Calculations on Cd₂SSe (R3m, #160) (R3m ordering, 12% unlike pairs) with Stillinger-Weber (force field) yield a relative energy vs. the R3m ordering with 25% heteroatomic pairs of -0.002 meV/atom.

Calculations on GaAl₂B₂N₅ (R3m, #160) (R3m ordering, 0% unlike pairs) with LDA (remark: doubtful: it includes the strain energy of another functional's geometry) yield a relative energy vs. the R3m ordering with 25% heteroatomic pairs of -10.02 meV/atom.